We ran r²SCAN+SOC on hexagonal tantalum diboride(101̄1) surface (8.3 Å film) and found that its density of states within about 0.2 eV of the Fermi level is 0.203 states/eV per atom.